Simulation summary

r2SCAN meta-GGA run on thiospinel NiRh2S4 finished: bulk modulus = 106 GPa
r2SCAN meta-GGA run on K3Na3Nb8O15(PO4)5 (R32) finished: bulk modulus = 104 GPa